First-principles data

Crystal & Symmetry & Case & Method & Remark & net magnetization [μB/atom] \\
\hline
Cl$_6$CsRe(11$\bar{2}$0) slab & R$\bar{3}$, No. 148 & 14.0 Å film & DFT-LDA & - & 0.25 \\
12R-Ba$_4$O$_{12}$Ru$_3$Zr & - & - & HISS & - & 0.20 \\
Fe$_3$NiPt$_2$(110) slab & P4/mmm, No. 123 & 11.2 Å film & DFT (PBEsol) & - & 1.67 \\
CrMn$_2$Ni & Fm$\bar{3}$m, No. 225 & - & DFT (PBEsol) & doubtful & 1.02 \\
Fe$_4$GaZn & C2/m, No. 12 & - & HISS & - & 1.80 \\
Hf2FePtSb2 & I-42d & (110) surface, 6.6 Å film & PBEsol+SOC & - & 0.10 \\
(10-10) Y3MnAl3Ge2 surface & P-62m & 6.0 Å film & r2SCAN meta-GGA & not the ground state & 0.39 \\
CrZn$_4$ & - & slab cut parallel to the (110) plane, about 13 Å thick ({210} on the underlying cubic axes), with Cd for the outermost Zn & DFT (PBEsol) & - & 0.67 \\
Co$_2$Mn$_3$(001) slab & C2/c, No. 15 & 11.7 Å film & DFT (PBEsol) & doubtful & 0.59 \\
Ru$_2$SiV & P4$_2$/mmc, No. 131 & - & MS2 & - & 0.22 \\
Cu2CoBr4 & I-42m & (101) surface, 14.8 Å film & HISS & - & 0.43 \\
CrIr$_2$Mn$_3$Ti$_6$ & Amm2, No. 38 & - & r2SCAN meta-GGA & - & 0.21 \\